{"compound": "rhombohedral Hf3Zr3NbN8", "space_group": "R-3m", "system": "W substituting for Zr (W_Zr), 1 in 6", "method": "r²SCAN", "energy of substitution [eV]": 3.6}
{"compound": "Y6RhZn5", "space_group": "C2/m", "system": "Ga substituting for Zn (next to 8 Y and 6 Zn), 1 in 15", "method": "PET-OMat-S (machine-learned potential)", "energy of substitution [eV]": -0.5}
{"compound": "MoPt2-type WPt2", "system": "Cd substituting for W (Cd_W), 1 in 9", "method": "r²SCAN", "energy of substitution [eV]": 1.0}
{"compound": "tetragonal Sc4RuIr3", "space_group": "I4/mmm", "system": "Nb substituting for Sc (Nb_Sc), 1 in 16", "method": "r²SCAN", "remark": "doubtful", "energy of substitution [eV]": 0.8}
{"compound": "monoclinic PtPd4Bi", "space_group": "C2/m", "system": "Pb substituting for Bi (Pb_Bi), 1 in 6", "method": "MACE-MPA-0 (machine-learned potential)", "energy of substitution [eV]": 0.1}
{"compound": "CoPtGe2", "space_group": "P21/m", "system": "Ru substituting for Co, 1 in 8", "method": "HSE", "energy of substitution [eV]": -0.7}
{"compound": "gamma-nickel(II) orthosilicate", "system": "Ir substituting for Si (Ir_Si), 1 in 4", "method": "GGA-PBEsol", "remark": "doubtful", "energy of substitution [eV]": 7.8}
{"compound": "MoAl5", "space_group": "R-3c", "system": "Mg substituting for Mo, 1 in 8", "method": "GGA-PBEsol", "energy of substitution [eV]": 2.5}